PBEsol run on Ti4FeZn in P4/mmm finished: volume = 15 A^3/atom
r2SCAN run on Sc4PdNi2Zn in R-3m, Ti substituting for Sc (next to 4 Ni, 1 Pd and 3 Zn), 1 in 16 finished: substitution energy E_sub = 0.4 eV
PBEsol run on MoCr(110) slab in Pm-3m, no. 221, 12.7 Å thick film finished: computed E_gap = 0.0 eV
rev-vdW-DF2 run on Ta4W3Mo4 in C2/m, no. 12, neutral W vacancy (next to 3 Mo, 3 Ta and 2 W), cell size N_atoms = 44 finished: DOS within ~0.4 eV of EF = 0.636 states/eV per atom
r2SCAN run on Sn4BiTe5 in R-3m, no. 166, neutral Te vacancy (site 1 of 3), cell size N_atoms = 30 finished: mean outward relaxation of the nearest neighbours around the defect = -0.694 Å, largest host-atom relaxation distance = 1.706 Å
r2SCAN+rVV10 run on IrNiSe4 in C2/m, no. 12, two-dimensional crystal, 1L nanosheet finished: workfunction = 5.4 eV
HSE06 run on V2Pd in Fd-3m, no. 227, neutral interstitial H, cell size N_atoms = 24 finished: DOS within ~0.4 eV of EF = 0.639 states/eV per atom
r2SCANh run on SnGeO3 in R-3 finished: computed E_gap = 3.6 eV
HSE06 run on Nb4SnAuC2 in C2/m finished: ΔHf = -0.6 eV atom⁻¹
r2SCAN+D3(BJ) run on HfSnS2Se2 in P-3m1, no. 164, Sb on the Sn site, substituted fraction x = 1/4 finished: lattice parameter along the a axis = 3.710 Å, unit cell dimension c = 12.13 Å, mean dopant-site bond length (CN = 6) = 2.640 Å, ΔV_atom/V_atom = 0.670 %
LDA run on Zr6RhSn in Pm-3, no. 200, neutral Rh vacancy, cell size N_atoms = 32 finished: DOS within ~0.4 eV of EF = 1.130 states/eV per atom
PBEsol run on Li2BeGeSe4 in I-4, no. 82 finished: crystallographic density Dx = 3.984 g/cm³, nearest-neighbor distance averaged over all atoms = 2.324 Å, lattice parameter along the a axis = 5.836 Å, unit cell dimension c = 10.07 Å, average distance from Li to its 4 nearest neighbors = 2.546 Å
r2SCAN+rVV10 run on ZrTeS4 in P2/m, no. 10, two-dimensional crystal, layer count 2 (remark: doubtful) finished: electron effective mass m* = 0.43 m_e
LDA run on Ti2CrSi2 in P4/mbm, no. 127 finished: ΔHf = -0.7 eV atom⁻¹
PBEsol+DMFT run on La3Mn2Sb3O14 in R-3m, Ga substituting for Mn (8-fold site), 1 in 4 finished: maximum long-time d-shell magnetic moment in the paramagnetic phase = 4.850 Bohr magnetons, maximum short-time (τ = 0) d-shell moment = 4.866 Bohr magnetons
HSE06 run on L12 VCo3 finished: DOS within ~0.4 eV of EF = 0.363 states/eV per atom
r2SCAN run on InSb2S4F, sheet finished: computed largest energy gap near the Fermi level = 2.103 eV, computed highest occupied to lowest unoccupied eigenvalue gap = 2.103 eV
PBEsol run on AgBi2S3F in P2_1/m, no. 11 finished: ΔHf = -0.7 eV atom⁻¹
HSE06 run on InSnSb(11-20) slab in R3m, no. 160, 8.5 Å thick film finished: workfunction = 4.4 eV
r2SCAN run on ZrNbNiSi2 in C2/m, no. 12 finished: computed E_gap = 0.0 eV
HSE06 run on Fe8Sn in I4/mmm, no. 139 finished: DOS within ~0.2 eV of EF = 0.523 states/eV per atom, spin polarization near EF = -59.66 %, largest atomic spin magnetic moment = 2.925 Bohr magnetons
HSE06 run on Sc4AlN3 in P6_3/mmc, no. 194, Si on the Al site, 25% Si substitution finished: DOS within ~0.4 eV of EF = 0.167 states/eV per atom
r2SCAN run on InAl5 in P4/mmm finished: DOS within ~0.4 eV of EF = 0.407 states/eV per atom
PBEsol run on Y2CuGe6(010) slab in Amm2, no. 38, 8.0 Å thick film finished: DOS within ~0.2 eV of EF = 0.379 states/eV per atom